Calculated properties

## rhombohedral Hf₂Sc₆CuN₉ (space group No. 166)
DFT-r2SCAN results
density: 6.34 g/cm³
energy above competing phases: 27 meV/atom
cohesive energy: 6.59 eV/atom

## hexagonal CrSr₃N₃ (space group No. 176)
DFT-r2SCAN results
density: 4.33 g/cm³
energy above competing phases: -44 meV/atom
cohesive energy: 4.30 eV/atom
states at Fermi level: 0.12 per eV per atom

## monoclinic Ag₅LaBa₂Se₆ (space group No. 12)
r2SCAN+rVV10 results
density: 6.52 g/cm³
energy above competing phases: -9 meV/atom
cohesive energy: 4.12 eV/atom

## Zr3NbMoMnGe3 (space group Immm)
DFT-r2SCAN results
density: 7.58 g/cm³
energy above competing phases: 32 meV/atom
states at Fermi level: 0.38 per eV per atom

## monoclinic titanium pyroarsenate (TiAs₂O₇) (space group No. 5)
DFT-r2SCAN results
density: 4.05 g/cm³
cohesive energy: 4.92 eV/atom

## rhombohedral Al₂PdRh (space group No. 166)
DFT-r2SCAN results
density: 7.96 g/cm³
cohesive energy: 5.17 eV/atom
states at Fermi level: 0.488 per eV per atom

## orthorhombic Au₅Ca₆ (space group No. 71)
DFT-r2SCAN results
density: 7.25 g/cm³
energy above competing phases: 52 meV/atom
cohesive energy: 3.45 eV/atom
states at Fermi level: 0.73 per eV per atom

## trigonal Al₂CaC₂ (space group No. 164)
r2SCAN+rVV10 results
density: 3.04 g/cm³
energy above competing phases: -94 meV/atom
cohesive energy: 5.40 eV/atom

## monoclinic Ta₂TbSmNd₄N₈ (space group No. 5)
DFT-r2SCAN results
density: 9.74 g/cm³
energy above competing phases: 38 meV/atom
states at Fermi level: 0.22 per eV per atom

## triclinic Sn₁₂Cd₆Mg₆P₂₃H (space group No. 1)
HSEsol results
density: 4.19 g/cm³

## monoclinic PtPdRb₂ (space group No. 11)
DFT-r2SCAN results
density: 5.83 g/cm³
cohesive energy: 2.78 eV/atom
states at Fermi level: 0.245 per eV per atom

## cubic SnMg₂Se₄ (space group No. 227)
r2SCAN+rVV10 results
density: 4.68 g/cm³
energy above competing phases: 52 meV/atom
cohesive energy: 3.52 eV/atom

## tetragonal Cs₂SH₂Se (space group No. 83)
r2SCAN+rVV10 results
density: 3.97 g/cm³
energy above competing phases: 1 meV/atom
cohesive energy: 2.93 eV/atom

## monoclinic WAs₂O₇ (space group No. 5)
r2SCAN+U results
density: 5.21 g/cm³
energy above competing phases: 66 meV/atom

## rhombohedral La₂GeS (space group No. 166)
r2SCAN+rVV10 results
density: 5.63 g/cm³
energy above competing phases: 37 meV/atom
cohesive energy: 5.62 eV/atom
states at Fermi level: 0.23 per eV per atom

## orthorhombic Ga₂CuCoY₂ (space group No. 26)
DFT-r2SCAN results
density: 6.55 g/cm³
energy above competing phases: 37 meV/atom
cohesive energy: 4.26 eV/atom
states at Fermi level: 0.60 per eV per atom

## monoclinic nickel(II) pyrovanadate (Ni₂V₂O₇) (space group No. 12)
r2SCAN+rVV10 results
density: 4.33 g/cm³
energy above competing phases: 68 meV/atom
cohesive energy: 5.66 eV/atom

## tetradymite-type Sb2Te2Se (space group R-3m)
r2SCAN+rVV10 results
density: 6.15 g/cm³
energy above competing phases: -11 meV/atom
cohesive energy: 2.84 eV/atom

## tetragonal Y₃SiN₄F (space group No. 140)
DFT-r2SCAN results
density: 5.64 g/cm³
energy above competing phases: 78 meV/atom
cohesive energy: 6.22 eV/atom

## orthorhombic PtSr₂Ge₃ (space group No. 25)
DFT-r2SCAN results
density: 6.58 g/cm³
energy above competing phases: 30 meV/atom
cohesive energy: 4.28 eV/atom
states at Fermi level: 0.34 per eV per atom

## monazite-type BiPO4 (space group P21/c)
DFT-r2SCAN results
density: 6.79 g/cm³
energy above competing phases: -88 meV/atom
cohesive energy: 4.93 eV/atom
experimental value: BiPO4 (P21/m): density 6.323 g/cm³

## hexagonal Nb₂AsSe₂ (space group No. 194)
DFT-r2SCAN results
density: 6.77 g/cm³
energy above competing phases: 14 meV/atom
cohesive energy: 5.07 eV/atom
states at Fermi level: 0.56 per eV per atom

## monoclinic Ge₂Sb₂O₉ (space group No. 15)
DFT-r2SCAN results
density: 6.51 g/cm³
energy above competing phases: 33 meV/atom
cohesive energy: 4.52 eV/atom

## Ga2Ti2Sn2O9 (space group Pbam)
DFT-r2SCAN results
density: 5.20 g/cm³
energy above competing phases: 53 meV/atom
cohesive energy: 5.49 eV/atom

## SrPb2Cd2S3F4 (space group C2)
DFT-r2SCAN results
density: 5.95 g/cm³
energy above competing phases: 31 meV/atom
cohesive energy: 3.88 eV/atom

## orthorhombic Co₂V₃B₄ (space group No. 71)
DFT-r2SCAN results
density: 6.47 g/cm³
energy above competing phases: 57 meV/atom
cohesive energy: 5.99 eV/atom
states at Fermi level: 0.33 per eV per atom

## CsBa6HfRu4O18 (space group R3m)
r2SCAN+rVV10 results
density: 6.38 g/cm³
energy above competing phases: 24 meV/atom
cohesive energy: 5.66 eV/atom

## ZnAlAsS (space group R3m)
DFT-r2SCAN results
density: 3.89 g/cm³
energy above competing phases: 3 meV/atom
cohesive energy: 3.52 eV/atom

## orthorhombic Co₅K₃O₁₀ (space group No. 20)
r2SCAN+U+rVV10 results
density: 4.46 g/cm³
energy above competing phases: -6 meV/atom

## rhombohedral BiGd₁₅O₂₄ (space group No. 146)
DFT-r2SCAN results
density: 7.79 g/cm³
energy above competing phases: 113 meV/atom
cohesive energy: 6.73 eV/atom

## SnGe9 (space group P21)
DFT-r2SCAN results
density: 5.34 g/cm³
energy above competing phases: 29 meV/atom
cohesive energy: 3.78 eV/atom

## monoclinic ScY₇O₁₂ (space group No. 15)
DFT-r2SCAN results
density: 4.91 g/cm³
energy above competing phases: 14 meV/atom
cohesive energy: 7.21 eV/atom